AM05 gives Sc3S4 (space group I4/mmm) (+1.6% (100) biaxial strain) an average DOS within approximately ±0.2 eV of the Fermi level of 0.276 states/eV per atom, an energy difference ΔE with respect to the unstrained lattice of 6.237 meV/atom and a direction-averaged in-plane stress σip (positive for tension) of 3.266 GPa.
WC gives Mn (space group R-3m) (at 10 GPa) an average DOS within approximately ±0.2 eV of the Fermi level of 1.345 states/eV per atom and an average Fermi velocity of 3.038 10⁵ m/s.
AM05 gives WNb3C4 (space group P-6m2) an average DOS within approximately ±0.2 eV of the Fermi level of 0.727 states/eV per atom.
PBEsol gives HfTiZnCu (space group P4mm) (fixed HfTiAuCu cell) an average DOS within approximately ±0.2 eV of the Fermi level of 0.414 states/eV per atom, an average Fermi velocity of 4.307 10⁵ m/s, a direction-averaged Drude plasma frequency of 3.696 eV, a ħω_p,ab of 4.267 eV, an unscreened plasma frequency along c of 2.138 eV and a bulk resistivity × MFP, directional mean of 17.18 10⁻¹⁶ Ω m².
LDA gives Ta3Ge5As (space group C2) an average DOS within approximately ±0.2 eV of the Fermi level of 0.323 states/eV per atom.
HISS gives Sc2TiN2 (space group Immm) an average DOS within approximately ±0.2 eV of the Fermi level of 0.412 states/eV per atom.
MS-PBEl predicts that Zr3TiN2 (space group Amm2) has an average DOS within approximately ±0.2 eV of the Fermi level of 0.488 states/eV per atom.
GFN1-xTB (tight binding) gives Si3C (space group C2/m) (+1.5% biaxial strain in the (001) plane) an average DOS within approximately ±0.2 eV of the Fermi level of 0.324 states/eV per atom, an energy difference ΔE with respect to the unstrained lattice of 3.903 meV/atom and a direction-averaged in-plane stress σip (positive for tension) of 2.576 GPa.
r²SCAN+SOC gives Nb5V (space group C2/m) an average DOS within approximately ±0.2 eV of the Fermi level of 1.499 states/eV per atom.
HSE06 gives CaIn2GaAl (space group I-4m2) an average DOS within approximately ±0.2 eV of the Fermi level of 0.209 states/eV per atom.
LDA predicts that ReAlPb (space group P4/nmm) has an average DOS within approximately ±0.2 eV of the Fermi level of 0.624 states/eV per atom.
PBEsol gives BaMgCu2 (space group R-3m) an average DOS within approximately ±0.2 eV of the Fermi level of 0.565 states/eV per atom, an average Fermi velocity of 5.250 10⁵ m/s, an isotropic shear modulus μ (Hill approximation) of 16.13 GPa, a modulus of elasticity (Hill average) of 42.70 GPa, a c11 of 78.61 GPa and a c12 of 43.90 GPa.
PBEsol gives Fe2PtPd (space group P4/mmm) (+2.4% biaxial strain in the (001) plane) an average DOS within approximately ±0.2 eV of the Fermi level of 0.716 states/eV per atom, an average Fermi velocity of 4.187 10⁵ m/s, a spin polarisation near the Fermi level of -55.57 %, a maximum site-projected spin moment of 2.989 μB, an energy difference ΔE with respect to the unstrained lattice of 12.24 meV/atom and a direction-averaged in-plane stress σip (positive for tension) of 5.968 GPa.
HSEsol gives CsCl-type CoAl (shear strain of +4.5% between the [001] and [110] directions) an average DOS within approximately ±0.2 eV of the Fermi level of 0.194 states/eV per atom, an average Fermi velocity of 3.797 10⁵ m/s, an energy difference ΔE with respect to the unstrained lattice of 12.32 meV/atom and a shear stress of 8.085 GPa.
r2SCAN gives WNbC2 (space group Amm2) (fixed WMoC2 cell) an average DOS within approximately ±0.2 eV of the Fermi level of 0.554 states/eV per atom.
optPBE-vdW gives HfTaNi4Si4 (space group Cmmm) an average DOS within approximately ±0.2 eV of the Fermi level of 0.557 states/eV per atom.
WC gives In4AlN2As3 (space group R3m) an average DOS within approximately ±0.2 eV of the Fermi level of 0.118 states/eV per atom.
PBEsol+SOC predicts that Gd3ScO (space group Pm-3m) (+2.4% (001) biaxial strain) (remark: not the ground state) has an average DOS within approximately ±0.2 eV of the Fermi level of 1.136 states/eV per atom, a maximum site-projected spin moment of 6.824 μB and a maximum absolute local orbital moment of 0.058 μB.
HSE06 gives Hg5S2SeTe2 (space group C2/m) an average DOS within approximately ±0.2 eV of the Fermi level of 0.264 states/eV per atom.
HSE06 gives W2NiPt (space group Pmmm) an average DOS within approximately ±0.2 eV of the Fermi level of 0.457 states/eV per atom and an average Fermi velocity of 5.290 10⁵ m/s.
rev-vdW-DF2 gives Ta4V2C3 (space group P3m1) (fixed Ta4Nb2C3 cell) an average DOS within approximately ±0.2 eV of the Fermi level of 0.372 states/eV per atom.
r2SCAN predicts that LaHfNi (space group P4/nmm) has an average DOS within approximately ±0.2 eV of the Fermi level of 0.786 states/eV per atom, a direction-averaged Drude plasma frequency of 4.495 eV, a ħω_p,ab of 4.116 eV, an unscreened plasma frequency along c of 5.169 eV, a bulk resistivity × MFP, directional mean of 12.39 10⁻¹⁶ Ω m² and a resistivity–mean free path product in the basal plane of 14.62 10⁻¹⁶ Ω m².
OFR2 predicts that Cu3Au-type NbIr3 ([111] axis strained uniaxially by +2%) has an average DOS within approximately ±0.2 eV of the Fermi level of 0.390 states/eV per atom, an average Fermi velocity of 6.132 10⁵ m/s, an energy difference ΔE with respect to the unstrained lattice of 10.77 meV/atom and a uniaxial stress σ (positive in tension) of 11.81 GPa.
vdW-DF3-opt2 gives SrTi2Ir3 (space group P4/mmm) an average DOS within approximately ±0.2 eV of the Fermi level of 0.620 states/eV per atom.
r2SCAN predicts that Mo3Cu (space group Pm-3n) (remark: doubtful: the average over energy may be far from the value at the Fermi level itself, and can even change the other way) has an average DOS within approximately ±0.2 eV of the Fermi level of 0.720 states/eV per atom.
vdW-DF-cx predicts that MoCr5 (space group C2/m) has an average DOS within approximately ±0.2 eV of the Fermi level of 0.701 states/eV per atom.
PBEsol predicts that Fe3PtCo2 (space group Cmmm) has an average DOS within approximately ±0.2 eV of the Fermi level of 1.119 states/eV per atom, a spin polarisation near the Fermi level of -41.58 % and a maximum site-projected spin moment of 2.607 μB.
r2SCAN gives η-AuSn4 (space group Ccce) (+0.8% (001) biaxial strain) an average DOS within approximately ±0.2 eV of the Fermi level of 0.415 states/eV per atom, an energy difference ΔE with respect to the unstrained lattice of 1.183 meV/atom and a direction-averaged in-plane stress σip (positive for tension) of 0.756 GPa.
LDA gives ScMoSnN (space group P-6m2) an average DOS within approximately ±0.2 eV of the Fermi level of 0.415 states/eV per atom.
LDA gives CoPtSi (space group F-43m) an average DOS within approximately ±0.2 eV of the Fermi level of 0.473 states/eV per atom, an average Fermi velocity of 6.089 10⁵ m/s, an isotropic shear modulus μ (Hill approximation) of 82.17 GPa, a modulus of elasticity (Hill average) of 221.0 GPa, a c11 of 401.2 GPa and a c12 of 155.9 GPa.
PBEsol+D3(BJ) predicts that Si5C3 (space group Amm2) has an average DOS within approximately ±0.2 eV of the Fermi level of 0.247 states/eV per atom.
r2SCAN predicts that InLa2 (space group I4/mmm) has an average DOS within approximately ±0.2 eV of the Fermi level of 1.223 states/eV per atom, an average Fermi velocity of 3.463 10⁵ m/s, a direction-averaged Drude plasma frequency of 3.877 eV, a ħω_p,ab of 4.154 eV, an unscreened plasma frequency along c of 3.252 eV and a bulk resistivity × MFP, directional mean of 12.71 10⁻¹⁶ Ω m².